Simulation summary

## BHf4Ni (P4/mcc)
r2SCAN results
E_form: -0.33 eV per atom

## (11-20)-oriented wurtzite aluminum arsenide surface
r2SCAN results
surface energy γ: 0.77 J m⁻²

## CoSiSr (P4/nmm)
PBEsol results
shear modulus G: 30 GPa
tensile modulus: 73 GPa

## Sn3O5 (P2/m)
r2SCAN+rVV10 results
E_form: -1.79 eV per atom

## AlB3O6 (C2/c)
HSE06 results
calculated smallest direct gap: 8.85 eV

## Co2Pd3CuZn6 (P-3m1)
PBEsol results
max. atomic moment: 0.65 μ_B
Js: 0.00 T
unsigned degree of spin polarisation at EF: 0.00 %
energy change from FM to the most stable non-FM ordering: -6 meV per magnetic atom

## Pt3CTe (P-3m1)
r2SCAN+rVV10 results
density: 13.53 g/cc
energy relative to the most stable decomposition products: 143 meV per atom
E_coh: 5.72 eV per atom
DOS at the Fermi level: 0.59 per eV per atom

## Mn2VS3 (R-3c)
r2SCAN+rVV10 results
magnetic moment: 0.00 Bohr magnetons per atom